Crystal  Symmetry  System  Functional  Remark  Result
ScHfPt4Si2  Amm2  Hf_Pt× (site 2 of 2), 32-atom host supercell  DFT (PBEsol)  -  near-Fermi-level density of states (DOS, window half-width ≈ 0.4 eV) 0.385 states/eV per atom
Ba2CaRuO6  Fm-3m  -  HSEsol  not the ground state  near-Fermi-level density of states (DOS, window half-width ≈ 0.4 eV) 0.300 states/eV per atom; degree of spin polarisation around EF 99.92 %; max. atomic spin moment ms 1.244 μ_B
hcp aluminium  -  Hg_Al, on 1 of 48 sublattice sites  DFT (PBEsol)  -  near-Fermi-level density of states (DOS, window half-width ≈ 0.4 eV) 0.436 states/eV per atom
CaAuIn  Pnma  -  hybrid DFT (HSE06)  -  near-Fermi-level density of states (DOS, window half-width ≈ 0.4 eV) 0.359 states/eV per atom
Sr2AgCu3As4  C222  Au_Cu (4-fold site), on 1 of 9 sublattice sites  DFT (LDA)  -  near-Fermi-level density of states (DOS, window half-width ≈ 0.4 eV) 0.348 states/eV per atom
Y3Zn  P4/mmm  -  DFT (PBEsol)  -  near-Fermi-level density of states (DOS, window half-width ≈ 0.4 eV) 1.234 states/eV per atom
ZrNbB2  C2  N_B (9-fold site), on 1 of 14 sublattice sites  MS-PBEl  -  near-Fermi-level density of states (DOS, window half-width ≈ 0.4 eV) 0.326 states/eV per atom
FePt3  P4/mmm  Ni_Fe, on 1 of 8 sublattice sites  HISS  -  near-Fermi-level density of states (DOS, window half-width ≈ 0.4 eV) 0.338 states/eV per atom; degree of spin polarisation around EF -7.47 %; total magnetic moment per cell 8.854 μ_B; max. atomic spin moment ms 4.028 μ_B
A15 V3Pd  -  Cd_V, on 1 of 24 sublattice sites  DFT (PBEsol)  -  near-Fermi-level density of states (DOS, window half-width ≈ 0.4 eV) 1.215 states/eV per atom
VPt3  Pm-3m  Ta_Pt, on 1 of 24 sublattice sites  hybrid DFT (HSE06)  -  near-Fermi-level density of states (DOS, window half-width ≈ 0.4 eV) 0.362 states/eV per atom; degree of spin polarisation around EF 27.74 %; total magnetic moment per cell 14.5 μ_B; max. atomic spin moment ms 1.930 μ_B
YCo2SiP  I4mm  Ni substituting for Co, 1 in 10  hybrid DFT (HSE06)  -  near-Fermi-level density of states (DOS, window half-width ≈ 0.4 eV) 0.285 states/eV per atom; degree of spin polarisation around EF 0.85 %; total magnetic moment per cell 8.279 μ_B; max. atomic spin moment ms 1.133 μ_B
Zr8C4O  P-4m2  B_C (site 3 of 3), on 1 of 8 sublattice sites  hybrid DFT (HSE06)  -  near-Fermi-level density of states (DOS, window half-width ≈ 0.4 eV) 0.371 states/eV per atom
Ta2NbCN2  P3m1  W_Nb, on 1 of 4 sublattice sites  HISS  -  near-Fermi-level density of states (DOS, window half-width ≈ 0.4 eV) 0.300 states/eV per atom
BaIn3Bi2  C2/m  -  hybrid DFT (HSE06)  -  near-Fermi-level density of states (DOS, window half-width ≈ 0.4 eV) 0.341 states/eV per atom
Sc3Sb2Te  P63/mmc  -  hybrid DFT (HSE06)  -  near-Fermi-level density of states (DOS, window half-width ≈ 0.4 eV) 0.326 states/eV per atom
MgZr2Al  P4/mmm  -  DFT (r2SCAN)  -  near-Fermi-level density of states (DOS, window half-width ≈ 0.4 eV) 0.728 states/eV per atom